Calculated properties

Task: estimate the r²SCAN result for Zr4Zn3AgIn4 [Imm2] (remark: doubtful: the cell and its end members may not have kept one structure).
Answer: enthalpy of mixing ΔH_mix from the P63/mmc end members ZrAgIn and ZrZnIn -0.365 meV/atom